Computed values

Q: What does OFR2 give for Pd5PbBi (space group P4/mmm)?
A: The density of states N(E) averaged over approximately E_F ± 0.4 eV is 0.380 states/eV per atom.

Task: estimate the LDA result for S substituting for N (site 5 of 5) in V2W4CN5 (space group P3m1) (20% S).
Answer: density of states N(E) averaged over approximately E_F ± 0.4 eV 0.376 states/eV per atom

Q: What does r²SCAN give for a neutral native germanium interstitial in Sn2Si6C7Ge (space group R3m) (48 atoms/cell)?
A: The density of states N(E) averaged over approximately E_F ± 0.4 eV is 0.077 states/eV per atom.

Task: estimate the HSEsol result for neutral antisite arsenic on the selenium sublattice (site 2 of 3) in Y6AsSe5 (space group C2/m) (36 atoms/cell).
Answer: density of states N(E) averaged over approximately E_F ± 0.4 eV 0.376 states/eV per atom

Task: estimate the GGA-PBEsol result for cerium substituting for lanthanum (16-fold site) in La3Ir7Pt2 (space group C2/m) (1/9 substitution).
Answer: density of states N(E) averaged over approximately E_F ± 0.4 eV 0.832 states/eV per atom

Q: What does HSE12s give for bismuth substituting for arsenic in Sc4Sb2AsTe (space group P2/m) (1/4 substitution)?
A: The density of states N(E) averaged over approximately E_F ± 0.4 eV is 0.269 states/eV per atom.

Q: What does HSEsol give for calcium substituting for magnesium in MgSc3Ir2 (space group P4/mmm) (1/4 substitution)?
A: The density of states N(E) averaged over approximately E_F ± 0.4 eV is 0.350 states/eV per atom.

Q: What does HSE06 give for NiAs-type scandium monotelluride?
A: The density of states N(E) averaged over approximately E_F ± 0.4 eV is 0.539 states/eV per atom.

Q: What does HISS give for B2 PdAl (space group Pm-3m) (remark: doubtful)?
A: The density of states N(E) averaged over approximately E_F ± 0.4 eV is 0.271 states/eV per atom.

Task: estimate the optB88-vdW result for S substituting for C in LuB2C (space group Pbam) (1 in 8).
Answer: density of states N(E) averaged over approximately E_F ± 0.4 eV 0.196 states/eV per atom

Q: What does GGA-PBEsol give for a neutral Mo vacancy (next to 8 Mo) in W3Mo5 (space group Im-3m) (32-atom cell)?
A: The density of states N(E) averaged over approximately E_F ± 0.4 eV is 0.564 states/eV per atom.

Task: estimate the GGA-PBEsol result for a neutral S-on-As antisite in La6As2SeS3 (space group C2/m) (36-atom cell).
Answer: density of states N(E) averaged over approximately E_F ± 0.4 eV 0.482 states/eV per atom